Computed values

## SrSiN2 (space group P21/c), O_N center, at (0.29, 0.09, 0.92) on a 4e lattice site
HSE06 hybrid DFT results
transition level (+1/-1) above Ev: 3.07 eV
transition level (+1/-1) below Ec: 1.00 eV

## beta-trisilicon tetranitride, P_Si center
PBE0 results
remark: some electrons of P_Si(-3) may be the host's own
transition level (-1/-3) above Ev: 5.38 eV